Calculated properties

formula, symmetry, system, functional, remark, result
rubidium perrhenate (RbReO4), I41/a, "(001) face, terminated by 2 O, with RbRe beneath", r2SCAN meta-GGA, -, γ_surf 0.18 J/m2
cesium lithium mercury telluride (CsLiHgTe2), I-4m2, "missing Hg atom, at the allowed chemical potentials that minimize its formation energy", r²SCAN+rVV10 with HSE06 band edges, further charges may be stable, formation energy at the VBM for charge state +2 0.91 eV; formation energy at the VBM for charge state 0 1.29 eV; formation energy at the VBM for charge state -1 1.82 eV; formation energy at the VBM for charge state -2 2.57 eV